DFT results

Compound	Space group	System	Theory	Remark	Smallest vertical energy difference, up to 5 eV, between the electron band and the next band near the conduction band edge in HSE06 [eV]
YInO3	No. 185	-	DFT-HSE06	-	0.91
lakargiite (CaZrO3)	-	-	DFT-HSE06	-	0.11
Ta3O6N	No. 8	-	DFT-HSE06	-	0.31
SrYSi4N7	P63mc	-	DFT-HSE06	-	0.10
ZnIn2GeN4	No. 121	-	DFT-HSE06	-	2.78
BaZn2O3	No. 36	-	DFT-HSE06	-	1.42
Bi3O4Cl	C2/c	-	DFT-HSE06	-	0.34
BiMg2O4	No. 227	-	DFT-HSE06	without spin-orbit coupling	0.19
MgZrO3	No. 148	-	DFT-HSE06	-	0.22
Ba2InAlO5	No. 194	-	DFT-HSE06	-	0.19
cubic double perovskite Sr2AlNbO6	-	-	DFT-HSE06	-	0.00
CdTi(BO3)2	No. 148	-	DFT-HSE06	-	0.10
BaMgO2	No. 152	-	DFT-HSE06	-	0.98
TlSrVO4	P212121	-	DFT-HSE06	-	0.02
scheelite-type PbWO4	-	-	DFT-HSE06	-	0.35
Ca2YW2O8(AsO4)	No. 88	-	DFT-HSE06	-	0.00
PtSi3P2	No. 1	carriers: electrons	DFT-HSE06	-	0.72
Ge2N3H	No. 36	-	DFT-HSE06	-	1.78
Er2Hf2O7 pyrochlore	-	-	DFT-HSE06	without spin-orbit coupling	2.34
Cd2GaPN4	No. 82	-	DFT-HSE06	-	1.84
Ag2BeSiTe4	I-4	carriers: electrons	DFT-HSE06	-	0.30
BeAl2O4	No. 62	-	DFT-HSE06	-	1.72
CuNbN2	No. 166	-	DFT-HSE06	-	2.38
Ba7SrTi8O24	I4mm	-	DFT-HSE06	-	0.01